First-principles data

When rhombohedral Al2GeNiO6 (R3) is calculated with r²SCAN+U, the formation energy is -2.5 eV/atom.